Formula & System & Functional & Remark & Result \\
\hline
gas-phase dissociative electron attachment e⁻ + SiH3CH2SiH2Me → CH3SiH2CH2SiH2 + H⁻ & parent molecule: 1,3-disilabutane & CCSD(T)//ωB97X-D3(BJ) & not checked against measurements & thermochemical onset at 0 K 3.17 eV \\
amorphous indium gallium zinc oxide with an atomic ratio of In:Ga:Zn = 4:2:3 & In atom (bonded to 4 O; 2.71 Å from the defect) at interstitial H (charge +1; as a hydroxyl; nearest metals Zn at 2.4 Å, In at 2.5 Å, Zn at 2.6 Å, In at 2.7 Å and Ga at 3.0 Å) & DFT (r2SCAN) & such values missed their lab check, which had only other elements; a learned potential made the glass; the sign means little, as η is near 1 & nuclear quadrupole interaction constant C_Q(¹¹⁵In) -225 MHz; ηQ 0.94 \\
Cl-adsorbed W(110) (θ = 4.7 Cl/nm², initially adsorbate-free surface) & removal of one surface atom as W(g), 0.85 nm² cell & RPBE//r2SCAN+rVV10 & not checked against measurements; an upper bound & E_removal (easiest site found, any ligands from the surface) 8.49 eV \\
InP (indium phosphide) & point defect C_P, charge -1 & DFT (PBEsol) & - & radial distance R of the 4 nearest In atoms from C 2.24 angstrom; C–In bond-stretching stiffness for each of the 4 In atoms closest to C 6.8 eV/Å² \\